Simulation summary

gamma-TiH (P42/mmc) by r²SCAN → density ρ 4.10 g/cm3, formation energy with respect to competing phases -8 meV atom⁻¹, cohesion energy 3.93 eV/atom, N(E_F) 0.44 per eV per atom
Tl2ZnSe2 (P-4m2, no. 115) by r²SCAN+rVV10 → density ρ 7.89 g/cm3, formation energy with respect to competing phases 68 meV atom⁻¹, cohesion energy 2.88 eV/atom